Computed values

Compound; System; Method; Remark; Migration energy of the substitutional sulfur–copper vacancy complex along [-101] [eV]; Migration energy of the substitutional sulfur–copper vacancy complex along [1-21] [eV]; Em of the S interstitial/interstitialcy along [-101] [eV]; Em of the S interstitial/interstitialcy along [1-21] [eV]
S diffusion along the coincidence interface of Cu(111) with bcc Ta(110); matched at 14:10 surface cells, rotated by 10.2°, Ta strained by 3.1% and -2.7%; RPBE; "the same calculation in r2SCAN missed its lab check; an idealized interface"; 1.43; 1.43; 1.82; 1.82